PET-OMat-S (machine-learned potential) run on SrCaAuZn3 (Cm) (remark: doubtful: the cell and its end members may not have kept one structure) finished: energy relative to the composition-weighted average of Ca2AuZn3 and Sr2AuZn3 in their Cm forms = 12.29 meV/atom